Q: What does r2SCAN meta-GGA give for orthorhombic Pd₃S (space group Cmcm)?
A: The mean atoms-in-molecules (AIM) charge on Pd is 0.13 e and the mean atoms-in-molecules (AIM) charge on S is -0.38 e.

Q: What does r2SCAN+U shifted to the HSE06 gap give for tetragonal MnO₂ (space group I4/m)?
A: The real part of the refractive index at 589 nm with the electric field perpendicular to c is 2.55 and the n_c(589 nm) is 2.72.
In experiments on MnO2 (phase not stated), the refractive index is 2.25 (at 589 nm) and the refractive index is 2.4.

Q: What does r2SCAN meta-GGA give for cubic ScIrCuAl (space group F4̄3m)?
A: The mean atoms-in-molecules (AIM) charge on Sc is 1.57 e, the mean atoms-in-molecules (AIM) charge on Ir is -2.68 e, the mean atoms-in-molecules (AIM) charge on Cu is -0.56 e and the mean atoms-in-molecules (AIM) charge on Al is 1.67 e.

Task: estimate the r2SCAN meta-GGA result for monoclinic Ta₂WMo₆ (space group C2/m).
Answer: atomic volume 16.1 Å³ per atom

Task: estimate the r2SCAN+rVV10 result for monoclinic InCrTe₃ (space group P2₁/m).
Answer: band center ε_5s − E_F of occupied Te states -11.16 eV, 5p-projected electron count per Te site in the occupied bands 4.4 and band center ε_5p − E_F of occupied Te states -2.65 eV

Task: estimate the r2SCAN+U result for UGeMoO6 (space group P42nm).
Answer: ab-plane hole mass 15 m_0 and hole eff. mass (c direction) 4.0 m_0

Q: What does r2SCAN shifted to the HSE06 gap give for rhombohedral BiMg₂SbO₆ (space group R3)?
A: The direct-transition absorption onset at α = 1 × 10⁴ cm⁻¹ is 3.77 eV, the calculated onset–gap separation (E_onset − E_gap) is 0.14 eV, the direct-transition absorption onset at α = 10 × 10⁴ cm⁻¹ is 4.40 eV, the direct absorption coefficient at 589 nm is 0.00 per μm and the ideal solar cell efficiency for a 0.5 μm thick absorber with direct absorption only is 0.3 %.

Task: estimate the r2SCAN meta-GGA result for tetragonal Sr₂RhZn₃Sn₄ (space group P4̄m2).
Answer: interband part of Im ε(ω) at a photon energy of 0.5 eV 67, interband part of Im ε(ω) at a photon energy of 0.75 eV 33, interband part of Im ε(ω) at a photon energy of 1 eV 36, interband part of Im ε(ω) at a photon energy of 1.25 eV 18, interband part of Im ε(ω) at a photon energy of 1.5 eV 14 and interband part of Im ε(ω) at a photon energy of 2 eV 16

Q: What does r2SCAN meta-GGA give for cubic RhPtAgIn (space group F4̄3m)?
A: The CIE 1976 lightness is 78, the CIELAB a* is 0.00, the colour coordinate b* is 1 and the C*_ab is 1.

Q: What does r2SCAN meta-GGA give for ThMo2Si2C (space group P4/mmm)?
A: The atomic volume is 16.0 Å³ per atom.

Task: estimate the r2SCAN meta-GGA result for orthorhombic Sm₃Zn₁₁ (space group Immm).
Answer: N(E_F) 0.44 per eV per atom

Task: estimate the r2SCAN meta-GGA result for monoclinic CuNiSe₃ (space group C2/m).
Answer: mean atoms-in-molecules (AIM) charge on Cu 0.43 e, mean atoms-in-molecules (AIM) charge on Ni 0.50 e and mean atoms-in-molecules (AIM) charge on Se -0.31 e